Computed values

| formula | functional | remark | reaction barrier referenced to the separately adsorbed reactants [eV] |
|---|---|---|---|
| reaction of adsorbed cyclo[CCH₂CH₂CHCHCHCH₂CH] with adsorbed O to adsorbed cyclo[CCH₂CH₂CCHCH₂CHCH] and OH on Ir(100) | RPBE//rev-vdW-DF2 | - | 1.04 |
| RhCl(PF₃)₂* + Al(CH₃)₂* → Al(CH₃)₂Cl* + Rh(PF₃)₂* on Rh(100) | rev-vdW-DF2 | this method missed its lab check; a bond is so stretched that an adsorbate may be little more than its pieces | 0.25 |
| CH₂C(C)C(CH₃)CO + O → CHC(C)C(CH₃)CO + OH reaction with all species adsorbed on Ru(101̄5) | rev-vdW-DF2 | this method missed its lab check; the barrier may be far too high, as the path may not begin at the reactant's lowest pose | 1.95 |